Simulation summary

A neutral W-on-Ti antisite (site 1 of 2) in Ti2TaW2N5 (space group P3m1) (40-atom cell) was studied in DFT (PBEsol), where its density of states within about 0.4 eV of the Fermi level equals 0.403 states/eV per atom.